At the r2SCAN+rVV10, against HSE06's band edges level, interstitial H in RbPrSe2 [R-3m] (remark: 4f levels left out) shows a distance of the deepest charge transition level from the closer band edge of 1.03 eV, a donor transition level below the conduction band minimum of 1.03 eV and a H_i acceptor level above the VBM of 1.60 eV.
According to r2SCAN, against HSE06's band edges, a Na-on-Cd substitution in Cd₃O₂Cl₂ [No. 14] has a distance of the deepest charge transition level from the closer band edge of 0.98 eV, a donor transition level below the conduction band minimum of 2.68 eV and a height of the impurity acceptor level above the valence-band edge of 0.98 eV.
According to r2SCAN, against HSE06's band edges, the H interstitial in lanarkite-type Pb₂O(SeO₄) has a distance of the deepest charge transition level from the closer band edge of 1.15 eV and a depth of the hydrogen interstitial donor level below the conduction band edge of 1.15 eV.
At the r2SCAN+rVV10, against HSE06's band edges level, a Ge-on-As substitution in K₃BiAs₆Se₁₂ [No. 147] shows a distance of the deepest charge transition level from the closer band edge of 0.83 eV, a donor transition level below the conduction band minimum of 1.24 eV and an E_A − E_V of the dopant of 0.83 eV.
According to r2SCAN, against HSE06's band edges, N on O's site in Rb2U2O7 [P21/c] has a distance of the deepest charge transition level from the closer band edge of 1.65 eV, a donor transition level below the conduction band minimum of 2.42 eV and an E_A − E_V of the dopant of 1.98 eV.
At the r2SCAN+rVV10, against HSE06's band edges level, a S-on-Cl substitution in TlCu₂ICl₂ [No. 11] shows a distance of the deepest charge transition level from the closer band edge of 1.07 eV and an E_A − E_V of the dopant of 1.07 eV.
At the r2SCAN, against HSE06's band edges level, a Sc-on-Si substitution in AlSi₃₈BC₃₈N₂ [No. 6] shows a distance of the deepest charge transition level from the closer band edge of 0.62 eV and a defect acceptor level above the valence band edge of 0.62 eV.
At the r2SCAN+rVV10, against HSE06's band edges level, the H interstitial in InCl₃ (indium chloride) [No. 12] shows a distance of the deepest charge transition level from the closer band edge of 1.01 eV, a depth of the hydrogen interstitial donor level below the conduction band edge of 1.01 eV and a defect acceptor level above the valence band edge of 3.91 eV.